Relaxed structures from a DFT study of CF2 adsorbed on Ir(100)

They can include metastable forms and reference structures, such as a clean host or a free molecule. Learned potentials proposed many of the starting structures, and made any amorphous part.

A slab (CF2Ir80), relaxed in rev-vdW-DF2 with the first 48 atoms held:
83
Lattice="10.9144 0 0 0 10.9144 0 0 0 22.5" pbc="T T F"
Ir 0 0 6
Ir 2.729 0 6
Ir 5.457 0 6
Ir 8.186 0 6
Ir 0 2.729 6
Ir 2.729 2.729 6
Ir 5.457 2.729 6
Ir 8.186 2.729 6
Ir 0 5.457 6
Ir 2.729 5.457 6
Ir 5.457 5.457 6
Ir 8.186 5.457 6
Ir 0 8.186 6
Ir 2.729 8.186 6
Ir 5.457 8.186 6
Ir 8.186 8.186 6
Ir 1.364 1.364 7.929
Ir 4.093 1.364 7.929
Ir 6.822 1.364 7.929
Ir 9.55 1.364 7.929
Ir 1.364 4.093 7.929
Ir 4.093 4.093 7.929
Ir 6.822 4.093 7.929
Ir 9.55 4.093 7.929
Ir 1.364 6.822 7.929
Ir 4.093 6.822 7.929
Ir 6.822 6.822 7.929
Ir 9.55 6.822 7.929
Ir 1.364 9.55 7.929
Ir 4.093 9.55 7.929
Ir 6.822 9.55 7.929
Ir 9.55 9.55 7.929
Ir 0 0 9.859
Ir 2.729 0 9.859
Ir 5.457 0 9.859
Ir 8.186 0 9.859
Ir 0 2.729 9.859
Ir 2.729 2.729 9.859
Ir 5.457 2.729 9.859
Ir 8.186 2.729 9.859
Ir 0 5.457 9.859
Ir 2.729 5.457 9.859
Ir 5.457 5.457 9.859
Ir 8.186 5.457 9.859
Ir 0 8.186 9.859
Ir 2.729 8.186 9.859
Ir 5.457 8.186 9.859
Ir 8.186 8.186 9.859
Ir 1.361 1.362 11.813
Ir 4.093 1.366 11.813
Ir 6.825 1.362 11.813
Ir 9.55 1.364 11.818
Ir 1.361 4.095 11.813
Ir 4.093 4.091 11.813
Ir 6.825 4.095 11.813
Ir 9.55 4.093 11.817
Ir 1.364 6.824 11.826
Ir 4.093 6.816 11.827
Ir 6.822 6.824 11.826
Ir 9.55 6.827 11.825
Ir 1.364 9.548 11.826
Ir 6.822 9.548 11.826
Ir 9.55 9.545 11.825
Ir 4.093 9.556 11.827
Ir 2.718 0.022 13.635
Ir 5.468 0.022 13.635
Ir 8.188 0.002 13.639
Ir 10.913 0.002 13.639
Ir 0.002 2.729 13.638
Ir 2.727 2.729 13.635
Ir 5.458 2.729 13.635
Ir 8.184 2.729 13.638
Ir 2.718 5.435 13.635
Ir 5.468 5.435 13.635
Ir 8.188 5.455 13.639
Ir 10.913 5.455 13.639
Ir 0.004 8.186 13.649
Ir 8.182 8.186 13.65
Ir 2.748 8.186 13.715
Ir 5.438 8.186 13.715
C 4.093 8.186 15.307
F 4.093 7.11 16.135
F 4.093 9.261 16.135

A slab (CF2Ir80), relaxed in rev-vdW-DF2 with the first 48 atoms held:
83
Lattice="10.9144 0 0 0 10.9144 0 0 0 22.5" pbc="T T F"
Ir 0 0 6
Ir 2.729 0 6
Ir 5.457 0 6
Ir 8.186 0 6
Ir 0 2.729 6
Ir 2.729 2.729 6
Ir 5.457 2.729 6
Ir 8.186 2.729 6
Ir 0 5.457 6
Ir 2.729 5.457 6
Ir 5.457 5.457 6
Ir 8.186 5.457 6
Ir 0 8.186 6
Ir 2.729 8.186 6
Ir 5.457 8.186 6
Ir 8.186 8.186 6
Ir 1.364 1.364 7.929
Ir 4.093 1.364 7.929
Ir 6.822 1.364 7.929
Ir 9.55 1.364 7.929
Ir 1.364 4.093 7.929
Ir 4.093 4.093 7.929
Ir 6.822 4.093 7.929
Ir 9.55 4.093 7.929
Ir 1.364 6.822 7.929
Ir 4.093 6.822 7.929
Ir 6.822 6.822 7.929
Ir 9.55 6.822 7.929
Ir 1.364 9.55 7.929
Ir 4.093 9.55 7.929
Ir 6.822 9.55 7.929
Ir 9.55 9.55 7.929
Ir 0 0 9.859
Ir 2.729 0 9.859
Ir 5.457 0 9.859
Ir 8.186 0 9.859
Ir 0 2.729 9.859
Ir 2.729 2.729 9.859
Ir 5.457 2.729 9.859
Ir 8.186 2.729 9.859
Ir 0 5.457 9.859
Ir 2.729 5.457 9.859
Ir 5.457 5.457 9.859
Ir 8.186 5.457 9.859
Ir 0 8.186 9.859
Ir 2.729 8.186 9.859
Ir 5.457 8.186 9.859
Ir 8.186 8.186 9.859
Ir 1.363 1.368 11.815
Ir 4.094 1.368 11.815
Ir 6.823 1.363 11.815
Ir 9.548 1.363 11.815
Ir 1.37 4.099 11.833
Ir 4.087 4.099 11.833
Ir 6.817 4.094 11.818
Ir 9.555 4.094 11.818
Ir 1.37 6.816 11.833
Ir 4.087 6.816 11.833
Ir 6.816 6.821 11.818
Ir 9.555 6.821 11.818
Ir 1.363 9.546 11.815
Ir 4.094 9.546 11.815
Ir 6.823 9.551 11.815
Ir 9.548 9.551 11.815
Ir 0.002 0 13.638
Ir 2.729 0 13.632
Ir 5.455 0 13.638
Ir 8.186 0 13.636
Ir 2.729 2.703 13.636
Ir 5.461 2.722 13.638
Ir 8.186 2.73 13.639
Ir 10.911 2.722 13.638
Ir 5.48 5.457 13.644
Ir 8.186 5.457 13.635
Ir 10.892 5.457 13.644
Ir 2.729 8.211 13.637
Ir 5.461 8.192 13.638
Ir 8.186 8.184 13.639
Ir 10.911 8.192 13.638
Ir 2.728 5.457 13.81
C 2.738 5.458 15.702
F 2.723 4.399 16.494
F 2.759 6.517 16.494

A slab (CF2Ir80), relaxed in rev-vdW-DF2 with the first 48 atoms held:
83
Lattice="10.9144 0 0 0 10.9144 0 0 0 22.5" pbc="T T F"
Ir 0 0 6
Ir 2.729 0 6
Ir 5.457 0 6
Ir 8.186 0 6
Ir 0 2.729 6
Ir 2.729 2.729 6
Ir 5.457 2.729 6
Ir 8.186 2.729 6
Ir 0 5.457 6
Ir 2.729 5.457 6
Ir 5.457 5.457 6
Ir 8.186 5.457 6
Ir 0 8.186 6
Ir 2.729 8.186 6
Ir 5.457 8.186 6
Ir 8.186 8.186 6
Ir 1.364 1.364 7.929
Ir 4.093 1.364 7.929
Ir 6.822 1.364 7.929
Ir 9.55 1.364 7.929
Ir 1.364 4.093 7.929
Ir 4.093 4.093 7.929
Ir 6.822 4.093 7.929
Ir 9.55 4.093 7.929
Ir 1.364 6.822 7.929
Ir 4.093 6.822 7.929
Ir 6.822 6.822 7.929
Ir 9.55 6.822 7.929
Ir 1.364 9.55 7.929
Ir 4.093 9.55 7.929
Ir 6.822 9.55 7.929
Ir 9.55 9.55 7.929
Ir 0 0 9.859
Ir 2.729 0 9.859
Ir 5.457 0 9.859
Ir 8.186 0 9.859
Ir 0 2.729 9.859
Ir 2.729 2.729 9.859
Ir 5.457 2.729 9.859
Ir 8.186 2.729 9.859
Ir 0 5.457 9.859
Ir 2.729 5.457 9.859
Ir 5.457 5.457 9.859
Ir 8.186 5.457 9.859
Ir 0 8.186 9.859
Ir 2.729 8.186 9.859
Ir 5.457 8.186 9.859
Ir 8.186 8.186 9.859
Ir 1.368 1.363 11.814
Ir 4.099 1.37 11.833
Ir 6.816 1.37 11.833
Ir 9.546 1.363 11.814
Ir 1.368 4.094 11.815
Ir 4.098 4.088 11.833
Ir 6.816 4.088 11.833
Ir 9.546 4.094 11.815
Ir 1.363 6.824 11.815
Ir 4.093 6.817 11.818
Ir 6.821 6.817 11.818
Ir 9.551 6.824 11.815
Ir 1.363 9.548 11.815
Ir 9.551 9.548 11.815
Ir 4.094 9.555 11.818
Ir 6.821 9.555 11.818
Ir 0 0.003 13.638
Ir 0 2.729 13.632
Ir 2.703 2.728 13.636
Ir 8.211 2.728 13.636
Ir 0 5.455 13.638
Ir 2.722 5.461 13.638
Ir 5.457 5.481 13.644
Ir 8.192 5.461 13.638
Ir 0 8.186 13.636
Ir 2.73 8.186 13.639
Ir 5.457 8.186 13.635
Ir 8.184 8.186 13.639
Ir 2.722 10.911 13.638
Ir 5.457 10.893 13.643
Ir 8.192 10.911 13.638
Ir 5.457 2.728 13.81
C 5.454 2.777 15.7
F 4.393 2.799 16.49
F 6.511 2.791 16.495

A slab (CF2Ir80), relaxed in rev-vdW-DF2 with the first 48 atoms held:
83
Lattice="10.9144 0 0 0 10.9144 0 0 0 22.5" pbc="T T F"
Ir 0 0 6
Ir 2.729 0 6
Ir 5.457 0 6
Ir 8.186 0 6
Ir 0 2.729 6
Ir 2.729 2.729 6
Ir 5.457 2.729 6
Ir 8.186 2.729 6
Ir 0 5.457 6
Ir 2.729 5.457 6
Ir 5.457 5.457 6
Ir 8.186 5.457 6
Ir 0 8.186 6
Ir 2.729 8.186 6
Ir 5.457 8.186 6
Ir 8.186 8.186 6
Ir 1.364 1.364 7.929
Ir 4.093 1.364 7.929
Ir 6.822 1.364 7.929
Ir 9.55 1.364 7.929
Ir 1.364 4.093 7.929
Ir 4.093 4.093 7.929
Ir 6.822 4.093 7.929
Ir 9.55 4.093 7.929
Ir 1.364 6.822 7.929
Ir 4.093 6.822 7.929
Ir 6.822 6.822 7.929
Ir 9.55 6.822 7.929
Ir 1.364 9.55 7.929
Ir 4.093 9.55 7.929
Ir 6.822 9.55 7.929
Ir 9.55 9.55 7.929
Ir 0 0 9.859
Ir 2.729 0 9.859
Ir 5.457 0 9.859
Ir 8.186 0 9.859
Ir 0 2.729 9.859
Ir 2.729 2.729 9.859
Ir 5.457 2.729 9.859
Ir 8.186 2.729 9.859
Ir 0 5.457 9.859
Ir 2.729 5.457 9.859
Ir 5.457 5.457 9.859
Ir 8.186 5.457 9.859
Ir 0 8.186 9.859
Ir 2.729 8.186 9.859
Ir 5.457 8.186 9.859
Ir 8.186 8.186 9.859
Ir 1.37 1.364 11.827
Ir 4.095 1.364 11.812
Ir 6.82 1.364 11.812
Ir 9.544 1.364 11.827
Ir 1.362 4.093 11.826
Ir 4.091 4.096 11.812
Ir 6.823 4.096 11.812
Ir 9.552 4.093 11.826
Ir 1.359 6.822 11.825
Ir 4.092 6.822 11.817
Ir 6.822 6.822 11.817
Ir 9.555 6.822 11.825
Ir 1.362 9.55 11.826
Ir 4.091 9.547 11.812
Ir 6.823 9.547 11.812
Ir 9.552 9.55 11.826
Ir 2.751 2.739 13.634
Ir 5.457 2.73 13.634
Ir 8.164 2.739 13.635
Ir 0 5.454 13.649
Ir 2.73 5.459 13.638
Ir 5.457 5.455 13.637
Ir 8.184 5.459 13.638
Ir 0 8.189 13.649
Ir 2.73 8.184 13.638
Ir 5.457 8.188 13.637
Ir 8.184 8.184 13.638
Ir 2.751 10.904 13.634
Ir 5.457 10.913 13.634
Ir 8.164 10.905 13.635
Ir 0 0.02 13.714
Ir 0 2.708 13.714
C 0.006 1.364 15.307
F 1.084 1.365 16.131
F 9.848 1.365 16.139
